DFT results

Q: What does PBE give for TiSiO4 (titanium orthosilicate) [I-4, no. 82]?
A: The mean atomic volume is 20.9 A^3/atom.

Task: estimate the rSCAN result for CCa3Te [Pm-3m, no. 221].
Answer: mean atomic volume 25.2 A^3/atom

Q: What does PET-OMat-S (machine-learned potential) give for ZnCd2Hg3S3Te3 [Cm]?
A: The mean atomic volume is 30.4 A^3/atom.

Q: What does LDA give for PdNiGe2 [Pmn21]?
A: The mean atomic volume is 14.2 A^3/atom.